Relaxed structures from a DFT study of these cases, among others:
- a bilayer of MoSiGeN4 (N-Ge-N-Mo-N-Si-N from the bottom) on MoSi2N4 in AbBcBbA BaAcAaB stacking; sites lettered from the bottom, anions in capitals, strained to a common lattice
- a bilayer of MoSiGeN4 (N-Ge-N-Mo-N-Si-N from the bottom) on MoSi2N4 in AbBcBbA CbBaBbC stacking; sites lettered from the bottom, anions in capitals, strained to a common lattice
- a bilayer of MoSiGeN4 (N-Ge-N-Mo-N-Si-N from the bottom) on MoSi2N4 midway between AbBcBbA BaAcAaB and AbBcBbA CbBaBbC stacking; sites lettered from the bottom, anions in capitals, strained to a common lattice
- a bilayer of MoSiGeN4 (N-Ge-N-Mo-N-Si-N from the bottom) on MoSi2N4 in AbBcBbA AcCbCcA stacking; sites lettered from the bottom, anions in capitals, strained to a common lattice
- a bilayer of MoSiGeN4 (N-Ge-N-Mo-N-Si-N from the bottom) on MoSi2N4 sliding from AbBcBbA BaAcAaB to AbBcBbA CbBaBbC stacking; sites lettered from the bottom, anions in capitals, strained to a common lattice
- a bilayer of MoSiGeN4 (N-Ge-N-Mo-N-Si-N from the bottom) on MoSi2N4 with its upper layer shifted 1/6 of the cell's long diagonal from AbBcBbA AcCbCcA stacking; sites lettered from the bottom, anions in capitals, strained to a common lattice
- a bilayer of MoSiGeN4 (N-Ge-N-Mo-N-Si-N from the bottom) on MoSi2N4 with its upper layer shifted 5/12 of the cell's long diagonal from AbBcBbA AcCbCcA stacking; sites lettered from the bottom, anions in capitals, strained to a common lattice
- a bilayer of MoSiGeN4 (N-Ge-N-Mo-N-Si-N from the bottom) on MoSi2N4 with its upper layer shifted 7/12 of the cell's long diagonal from AbBcBbA AcCbCcA stacking; sites lettered from the bottom, anions in capitals, strained to a common lattice

They can include metastable forms, forms that only their symmetry keeps from distorting, and reference structures, such as a clean host or a free molecule. Many lattices were held, and may come from another functional.

A free-standing sheet (1 Ge, 2 Mo, 8 N and 3 Si atoms), relaxed in r2SCAN+rVV10:
14
Lattice="2.5248 -1.4577 0 2.5248 1.4577 0 0 0 32" pbc="T T F"
N 0 0 7.238
Si 1.683 0 7.723
N 1.683 0 9.459
Mo 3.366 0 10.699
N 1.683 0 11.938
Si 1.683 0 13.674
N 0 0 14.158
N 0 0 17.574
Ge 3.366 0 18.218
N 3.366 0 20.068
Mo 1.683 0 21.302
N 3.366 0 22.541
Si 3.366 0 24.277
N 0 0 24.763

A free-standing sheet (1 Ge, 2 Mo, 8 N and 3 Si atoms), relaxed in r2SCAN+rVV10 with the layers' lateral shift held:
14
Lattice="2.5248 -1.4577 0 2.5248 1.4577 0 0 0 32" pbc="T T F"
N 0.012 0 7.37
Si 1.695 0 7.855
N 1.688 0 9.591
Mo 3.369 0 10.831
N 1.683 0 12.07
Si 1.669 0 13.806
N 5.033 0 14.289
N 0.863 0 17.443
Ge 4.228 0 18.086
N 4.205 0 19.935
Mo 2.52 0 21.17
N 4.201 0 22.409
Si 4.195 0 24.145
N 0.828 0 24.631

A free-standing sheet (1 Ge, 2 Mo, 8 N and 3 Si atoms), relaxed in r2SCAN+rVV10:
14
Lattice="2.5248 -1.4577 0 2.5248 1.4577 0 0 0 32" pbc="T T F"
N 0 0 7.528
Si 1.683 0 8.014
N 1.683 0 9.75
Mo 3.366 0 10.989
N 1.683 0 12.229
Si 1.683 0 13.965
N 0 0 14.446
N 1.683 0 17.287
Ge 0 0 17.927
N 0 0 19.776
Mo 3.366 0 21.011
N 0 0 22.251
Si 0 0 23.987
N 1.683 0 24.472

A free-standing sheet (1 Ge, 2 Mo, 8 N and 3 Si atoms), relaxed in r2SCAN+rVV10 with the layers' lateral shift held:
14
Lattice="2.5248 -1.4577 0 2.5248 1.4577 0 0 0 32" pbc="T T F"
N 5.041 0 7.496
Si 1.675 0 7.981
N 1.679 0 9.717
Mo 3.364 0 10.957
N 1.683 0 12.196
Si 1.694 0 13.932
N 0.011 0 14.414
N 2.09 0 17.319
Ge 0.407 0 17.96
N 0.423 0 19.809
Mo 3.791 0 21.044
N 0.426 0 22.283
Si 0.429 0 24.019
N 2.113 0 24.504

A free-standing sheet (1 Ge, 2 Mo, 8 N and 3 Si atoms), relaxed in r2SCAN+rVV10 with the layers' lateral shift held:
14
Lattice="2.5248 -1.4577 0 2.5248 1.4577 0 0 0 32" pbc="T T F"
N 5.045 0 7.437
Si 1.678 0 7.923
N 1.681 0 9.658
Mo 3.365 0 10.898
N 1.683 0 12.138
Si 1.69 0 13.874
N 0.007 0 14.357
N 2.516 0 17.375
Ge 0.833 0 18.018
N 0.843 0 19.868
Mo 4.21 0 21.102
N 0.845 0 22.342
Si 0.847 0 24.078
N 2.53 0 24.563

A free-standing sheet (1 Ge, 2 Mo, 8 N and 3 Si atoms), relaxed in r2SCAN+rVV10 with the layers' lateral shift held:
14
Lattice="2.5248 -1.4577 0 2.5248 1.4577 0 0 0 32" pbc="T T F"
N 0 0 7.423
Si 1.683 0 7.909
N 1.683 0 9.644
Mo 3.366 0 10.884
N 1.683 0 12.124
Si 1.684 0 13.859
N 0 0 14.344
N 2.945 0 17.389
Ge 1.261 0 18.033
N 1.263 0 19.882
Mo 4.629 0 21.117
N 1.263 0 22.356
Si 1.263 0 24.092
N 2.946 0 24.577

A free-standing sheet (1 Ge, 2 Mo, 8 N and 3 Si atoms), relaxed in r2SCAN+rVV10:
14
Lattice="2.5248 -1.4577 0 2.5248 1.4577 0 0 0 32" pbc="T T F"
N 0 0 7.429
Si 1.683 0 7.914
N 1.683 0 9.65
Mo 3.366 0 10.89
N 1.683 0 12.129
Si 1.683 0 13.865
N 0 0 14.35
N 3.366 0 17.383
Ge 1.683 0 18.027
N 1.683 0 19.876
Mo 0 0 21.111
N 1.683 0 22.35
Si 1.683 0 24.086
N 3.366 0 24.572

A free-standing sheet (1 Ge, 2 Mo, 8 N and 3 Si atoms), relaxed in r2SCAN+rVV10 with the layers' lateral shift held:
14
Lattice="2.5248 -1.4577 0 2.5248 1.4577 0 0 0 32" pbc="T T F"
N 5.043 0 7.338
Si 1.677 0 7.823
N 1.68 0 9.559
Mo 3.365 0 10.799
N 1.683 0 12.038
Si 1.691 0 13.774
N 0.009 0 14.258
N 4.197 0 17.474
Ge 2.515 0 18.118
N 2.526 0 19.967
Mo 0.844 0 21.202
N 2.528 0 22.441
Si 2.532 0 24.177
N 4.215 0 24.663

A free-standing sheet (1 Ge, 2 Mo, 8 N and 3 Si atoms), relaxed in rev-vdW-DF2:
14
Lattice="2.5358 -1.464 0 2.5358 1.464 0 0 0 32" pbc="T T F"
N 0 0 7.195
Si 1.691 0 7.687
N 1.691 0 9.434
Mo 3.381 0 10.673
N 1.691 0 11.911
Si 1.691 0 13.658
N 0 0 14.149
N 0 0 17.571
Ge 3.381 0 18.231
N 3.381 0 20.094
Mo 1.691 0 21.328
N 3.381 0 22.567
Si 3.381 0 24.313
N 0 0 24.805

A free-standing sheet (1 Ge, 2 Mo, 8 N and 3 Si atoms), relaxed in rev-vdW-DF2 with the layers' lateral shift held:
14
Lattice="2.5358 -1.464 0 2.5358 1.464 0 0 0 32" pbc="T T F"
N 0.01 0 7.319
Si 1.701 0 7.811
N 1.695 0 9.558
Mo 3.384 0 10.797
N 1.691 0 12.035
Si 1.677 0 13.782
N 5.057 0 14.273
N 0.867 0 17.448
Ge 4.246 0 18.107
N 4.224 0 19.97
Mo 2.531 0 21.204
N 4.219 0 22.442
Si 4.213 0 24.189
N 0.832 0 24.681

A free-standing sheet (1 Ge, 2 Mo, 8 N and 3 Si atoms), relaxed in rev-vdW-DF2:
14
Lattice="2.5358 -1.464 0 2.5358 1.464 0 0 0 32" pbc="T T F"
N 0 0 7.48
Si 1.691 0 7.972
N 1.691 0 9.719
Mo 3.381 0 10.958
N 1.691 0 12.196
Si 1.691 0 13.943
N 0 0 14.432
N 1.691 0 17.289
Ge 0 0 17.946
N 0 0 19.809
Mo 3.381 0 21.043
N 0 0 22.281
Si 0 0 24.028
N 1.691 0 24.52

A free-standing sheet (1 Ge, 2 Mo, 8 N and 3 Si atoms), relaxed in rev-vdW-DF2 with the layers' lateral shift held:
14
Lattice="2.5358 -1.464 0 2.5358 1.464 0 0 0 32" pbc="T T F"
N 5.064 0 7.445
Si 1.683 0 7.937
N 1.687 0 9.684
Mo 3.379 0 10.923
N 1.69 0 12.161
Si 1.701 0 13.908
N 0.011 0 14.397
N 2.098 0 17.324
Ge 0.407 0 17.981
N 0.425 0 19.844
Mo 3.808 0 21.078
N 0.428 0 22.316
Si 0.432 0 24.063
N 2.123 0 24.555

A free-standing sheet (1 Ge, 2 Mo, 8 N and 3 Si atoms), relaxed in rev-vdW-DF2 with the layers' lateral shift held:
14
Lattice="2.5358 -1.464 0 2.5358 1.464 0 0 0 32" pbc="T T F"
N 5.067 0 7.388
Si 1.686 0 7.88
N 1.688 0 9.627
Mo 3.38 0 10.866
N 1.69 0 12.105
Si 1.697 0 13.851
N 0.007 0 14.342
N 2.526 0 17.379
Ge 0.835 0 18.038
N 0.847 0 19.901
Mo 4.229 0 21.135
N 0.849 0 22.373
Si 0.851 0 24.12
N 2.542 0 24.612

A free-standing sheet (1 Ge, 2 Mo, 8 N and 3 Si atoms), relaxed in rev-vdW-DF2 with the layers' lateral shift held:
14
Lattice="2.5358 -1.464 0 2.5358 1.464 0 0 0 32" pbc="T T F"
N 0 0 7.373
Si 1.69 0 7.864
N 1.69 0 9.611
Mo 3.381 0 10.85
N 1.69 0 12.089
Si 1.692 0 13.835
N 0.001 0 14.327
N 2.957 0 17.394
Ge 1.266 0 18.054
N 1.268 0 19.917
Mo 4.649 0 21.151
N 1.268 0 22.389
Si 1.269 0 24.136
N 2.959 0 24.628

A free-standing sheet (1 Ge, 2 Mo, 8 N and 3 Si atoms), relaxed in rev-vdW-DF2:
14
Lattice="2.5358 -1.464 0 2.5358 1.464 0 0 0 32" pbc="T T F"
N 0 0 7.378
Si 1.691 0 7.87
N 1.691 0 9.617
Mo 3.381 0 10.856
N 1.691 0 12.095
Si 1.691 0 13.841
N 0 0 14.333
N 3.381 0 17.387
Ge 1.691 0 18.048
N 1.691 0 19.911
Mo 0 0 21.145
N 1.691 0 22.383
Si 1.691 0 24.13
N 3.381 0 24.622

A free-standing sheet (1 Ge, 2 Mo, 8 N and 3 Si atoms), relaxed in rev-vdW-DF2 with the layers' lateral shift held:
14
Lattice="2.5358 -1.464 0 2.5358 1.464 0 0 0 32" pbc="T T F"
N 5.066 0 7.288
Si 1.685 0 7.78
N 1.688 0 9.527
Mo 3.38 0 10.766
N 1.691 0 12.005
Si 1.697 0 13.751
N 0.008 0 14.242
N 4.215 0 17.478
Ge 2.525 0 18.138
N 2.537 0 20.001
Mo 0.848 0 21.235
N 2.539 0 22.473
Si 2.543 0 24.22
N 4.233 0 24.712

A free-standing sheet (1 Ge, 2 Mo, 8 N and 3 Si atoms), relaxed in optB86b-vdW:
14
Lattice="2.5348 -1.4635 0 2.5348 1.4635 0 0 0 32" pbc="T T F"
N 0 0 7.199
Si 1.69 0 7.694
N 1.69 0 9.441
Mo 3.38 0 10.68
N 1.69 0 11.919
Si 1.69 0 13.666
N 0 0 14.16
N 0 0 17.563
Ge 3.38 0 18.225
N 3.38 0 20.087
Mo 1.69 0 21.321
N 3.38 0 22.559
Si 3.38 0 24.306
N 0 0 24.801

A free-standing sheet (1 Ge, 2 Mo, 8 N and 3 Si atoms), relaxed in optB86b-vdW with the layers' lateral shift held:
14
Lattice="2.5348 -1.4635 0 2.5348 1.4635 0 0 0 32" pbc="T T F"
N 0.011 0 7.322
Si 1.701 0 7.816
N 1.695 0 9.563
Mo 3.383 0 10.802
N 1.69 0 12.041
Si 1.676 0 13.788
N 5.054 0 14.282
N 0.867 0 17.442
Ge 4.246 0 18.103
N 4.222 0 19.964
Mo 2.529 0 21.199
N 4.217 0 22.437
Si 4.211 0 24.184
N 0.831 0 24.679

A free-standing sheet (1 Ge, 2 Mo, 8 N and 3 Si atoms), relaxed in optB86b-vdW:
14
Lattice="2.5348 -1.4635 0 2.5348 1.4635 0 0 0 32" pbc="T T F"
N 0 0 7.481
Si 1.69 0 7.975
N 1.69 0 9.722
Mo 3.38 0 10.961
N 1.69 0 12.201
Si 1.69 0 13.947
N 0 0 14.439
N 1.69 0 17.285
Ge 0 0 17.943
N 0 0 19.805
Mo 3.38 0 21.039
N 0 0 22.278
Si 0 0 24.025
N 1.69 0 24.519

A free-standing sheet (1 Ge, 2 Mo, 8 N and 3 Si atoms), relaxed in optB86b-vdW with the layers' lateral shift held:
14
Lattice="2.5348 -1.4635 0 2.5348 1.4635 0 0 0 32" pbc="T T F"
N 5.062 0 7.447
Si 1.682 0 7.941
N 1.686 0 9.688
Mo 3.378 0 10.927
N 1.69 0 12.166
Si 1.7 0 13.913
N 0.011 0 14.405
N 2.096 0 17.319
Ge 0.407 0 17.978
N 0.425 0 19.839
Mo 3.806 0 21.074
N 0.428 0 22.312
Si 0.432 0 24.059
N 2.122 0 24.553

A free-standing sheet (1 Ge, 2 Mo, 8 N and 3 Si atoms), relaxed in optB86b-vdW with the layers' lateral shift held:
14
Lattice="2.5348 -1.4635 0 2.5348 1.4635 0 0 0 32" pbc="T T F"
N 5.065 0 7.389
Si 1.685 0 7.884
N 1.688 0 9.631
Mo 3.378 0 10.87
N 1.69 0 12.109
Si 1.697 0 13.856
N 0.007 0 14.35
N 2.525 0 17.374
Ge 0.835 0 18.035
N 0.847 0 19.897
Mo 4.227 0 21.131
N 0.849 0 22.369
Si 0.851 0 24.116
N 2.541 0 24.611

A free-standing sheet (1 Ge, 2 Mo, 8 N and 3 Si atoms), relaxed in optB86b-vdW with the layers' lateral shift held:
14
Lattice="2.5348 -1.4635 0 2.5348 1.4635 0 0 0 32" pbc="T T F"
N 0 0 7.375
Si 1.689 0 7.869
N 1.69 0 9.616
Mo 3.38 0 10.855
N 1.69 0 12.095
Si 1.691 0 13.841
N 0.001 0 14.336
N 2.956 0 17.387
Ge 1.266 0 18.049
N 1.268 0 19.911
Mo 4.648 0 21.145
N 1.268 0 22.384
Si 1.268 0 24.131
N 2.958 0 24.625

A free-standing sheet (1 Ge, 2 Mo, 8 N and 3 Si atoms), relaxed in optB86b-vdW:
14
Lattice="2.5348 -1.4635 0 2.5348 1.4635 0 0 0 32" pbc="T T F"
N 0 0 7.381
Si 1.69 0 7.875
N 1.69 0 9.622
Mo 3.38 0 10.861
N 1.69 0 12.1
Si 1.69 0 13.847
N 0 0 14.342
N 3.38 0 17.381
Ge 1.69 0 18.043
N 1.69 0 19.905
Mo 0 0 21.139
N 1.69 0 22.378
Si 1.69 0 24.125
N 3.38 0 24.619

A free-standing sheet (1 Ge, 2 Mo, 8 N and 3 Si atoms), relaxed in optB86b-vdW with the layers' lateral shift held:
14
Lattice="2.5348 -1.4635 0 2.5348 1.4635 0 0 0 32" pbc="T T F"
N 5.064 0 7.291
Si 1.684 0 7.786
N 1.687 0 9.533
Mo 3.378 0 10.772
N 1.69 0 12.011
Si 1.697 0 13.758
N 0.009 0 14.252
N 4.212 0 17.471
Ge 2.524 0 18.133
N 2.536 0 19.994
Mo 0.848 0 21.229
N 2.539 0 22.467
Si 2.542 0 24.214
N 4.232 0 24.709

A free-standing sheet (1 Ge, 2 Mo, 8 N and 3 Si atoms), relaxed in LDA:
14
Lattice="2.5131 -1.451 0 2.5131 1.451 0 0 0 32" pbc="T T F"
N 0 0 7.207
Si 1.675 0 7.692
N 1.675 0 9.426
Mo 3.351 0 10.65
N 1.675 0 11.874
Si 1.675 0 13.608
N 0 0 14.093
N 0 0 17.644
Ge 3.351 0 18.287
N 3.351 0 20.131
Mo 1.675 0 21.351
N 3.351 0 22.574
Si 3.351 0 24.308
N 0 0 24.793

A free-standing sheet (1 Ge, 2 Mo, 8 N and 3 Si atoms), relaxed in LDA with the layers' lateral shift held:
14
Lattice="2.5131 -1.451 0 2.5131 1.451 0 0 0 32" pbc="T T F"
N 0.008 0 7.372
Si 1.683 0 7.857
N 1.679 0 9.591
Mo 3.353 0 10.815
N 1.676 0 12.039
Si 1.665 0 13.773
N 5.015 0 14.257
N 0.853 0 17.479
Ge 4.204 0 18.122
N 4.186 0 19.966
Mo 2.509 0 21.186
N 4.183 0 22.409
Si 4.179 0 24.143
N 0.828 0 24.628

A free-standing sheet (1 Ge, 2 Mo, 8 N and 3 Si atoms), relaxed in LDA:
14
Lattice="2.5131 -1.451 0 2.5131 1.451 0 0 0 32" pbc="T T F"
N 0 0 7.586
Si 1.675 0 8.072
N 1.675 0 9.805
Mo 3.351 0 11.029
N 1.675 0 12.254
Si 1.675 0 13.987
N 0 0 14.469
N 1.675 0 17.268
Ge 0 0 17.908
N 0 0 19.751
Mo 3.351 0 20.972
N 0 0 22.195
Si 0 0 23.928
N 1.675 0 24.414

A free-standing sheet (1 Ge, 2 Mo, 8 N and 3 Si atoms), relaxed in LDA with the layers' lateral shift held:
14
Lattice="2.5131 -1.451 0 2.5131 1.451 0 0 0 32" pbc="T T F"
N 5.018 0 7.539
Si 1.667 0 8.024
N 1.672 0 9.758
Mo 3.349 0 10.982
N 1.675 0 12.206
Si 1.686 0 13.94
N 0.011 0 14.423
N 2.078 0 17.314
Ge 0.403 0 17.955
N 0.421 0 19.799
Mo 3.774 0 21.019
N 0.424 0 22.242
Si 0.429 0 23.976
N 2.104 0 24.461

A free-standing sheet (1 Ge, 2 Mo, 8 N and 3 Si atoms), relaxed in LDA with the layers' lateral shift held:
14
Lattice="2.5131 -1.451 0 2.5131 1.451 0 0 0 32" pbc="T T F"
N 5.021 0 7.463
Si 1.671 0 7.948
N 1.673 0 9.682
Mo 3.349 0 10.906
N 1.675 0 12.13
Si 1.682 0 13.864
N 0.007 0 14.348
N 2.503 0 17.389
Ge 0.827 0 18.031
N 0.839 0 19.875
Mo 4.191 0 21.095
N 0.841 0 22.318
Si 0.844 0 24.052
N 2.519 0 24.537

A free-standing sheet (1 Ge, 2 Mo, 8 N and 3 Si atoms), relaxed in LDA with the layers' lateral shift held:
14
Lattice="2.5131 -1.451 0 2.5131 1.451 0 0 0 32" pbc="T T F"
N 5.025 0 7.429
Si 1.674 0 7.914
N 1.675 0 9.648
Mo 3.35 0 10.872
N 1.675 0 12.096
Si 1.677 0 13.83
N 0.001 0 14.315
N 2.93 0 17.422
Ge 1.254 0 18.065
N 1.257 0 19.909
Mo 4.608 0 21.129
N 1.257 0 22.352
Si 1.258 0 24.086
N 2.933 0 24.571

A free-standing sheet (1 Ge, 2 Mo, 8 N and 3 Si atoms), relaxed in LDA:
14
Lattice="2.5131 -1.451 0 2.5131 1.451 0 0 0 32" pbc="T T F"
N 0 0 7.433
Si 1.675 0 7.919
N 1.675 0 9.653
Mo 3.351 0 10.877
N 1.675 0 12.101
Si 1.675 0 13.834
N 0 0 14.319
N 3.351 0 17.417
Ge 1.675 0 18.06
N 1.675 0 19.904
Mo 0 0 21.124
N 1.675 0 22.348
Si 1.675 0 24.081
N 3.351 0 24.567

A free-standing sheet (1 Ge, 2 Mo, 8 N and 3 Si atoms), relaxed in LDA with the layers' lateral shift held:
14
Lattice="2.5131 -1.451 0 2.5131 1.451 0 0 0 32" pbc="T T F"
N 5.023 0 7.329
Si 1.672 0 7.814
N 1.674 0 9.548
Mo 3.35 0 10.772
N 1.676 0 11.996
Si 1.68 0 13.73
N 0.005 0 14.214
N 4.181 0 17.522
Ge 2.506 0 18.165
N 2.514 0 20.009
Mo 0.839 0 21.229
N 2.516 0 22.452
Si 2.518 0 24.186
N 4.193 0 24.671

A free-standing sheet (1 Ge, 2 Mo, 8 N and 3 Si atoms), relaxed in r2SCAN+rVV10 with the layers' lateral shift held:
14
Lattice="2.5248 -1.4577 0 2.5248 1.4577 0 0 0 32" pbc="T T F"
N 2.521 1.449 7.416
Si 1.679 -0.009 7.901
N 1.681 -0.004 9.637
Mo 3.365 -0.002 10.877
N 1.683 0 12.117
Si 1.689 0.012 13.852
N 2.531 -1.445 14.336
N 2.517 0.348 17.397
Ge 0.834 0.349 18.039
N 0.843 0.367 19.889
Mo 4.21 0.368 21.123
N 0.844 0.37 22.363
Si 0.846 0.375 24.099
N 2.529 0.375 24.584
